Calculated properties

We ran r2SCAN on the (100) surface of Rh2MnGa (space group Fm-3m) (ending in 2 Rh over MnGa) and found that its work function φ is 4.2 eV.

We ran r2SCAN on a (001)-oriented surface of Sr2MgAu4Al3 (space group P-4m2, no. 115) (Au-terminated, with MgAl beneath) and found that its work function φ is 4.4 eV.

When a (011)-oriented surface of V2FeGe (space group Ama2, no. 40) (terminated by a half-occupied layer of Fe, with V2Ge beneath) is calculated with r2SCAN, the work function φ is 4.2 eV.

We ran r2SCAN on a (10-10)-oriented surface of ScPtIn (space group P-62m, no. 189) (ScPtIn-terminated, with In beneath) and found that its work function φ is 4.1 eV.